{"compound": "Hf2InN", "space_group": "R3m", "method": "DFT-HSE06", "calculated band gap [eV]": 0.0}
{"compound": "Mn2Ge", "space_group": "P63/mmc", "system": "+4.5% shear strain between [0001] and [11-20]", "method": "DFT-HSE06", "calculated band gap [eV]": 0.0}
{"compound": "half-Heusler ScAuSn", "space_group": "F-43m", "system": "at 8 GPa", "method": "HSEsol", "calculated band gap [eV]": 0.3}
{"compound": "PdNi2Al", "space_group": "P4/mmm", "system": "-1.5% uniaxial strain along [001]", "method": "DFT-HSE06", "calculated band gap [eV]": 0.0}